potassium arsenide in P6_3/mmc; DFT-HSE06; theoretical band gap: 0.70 eV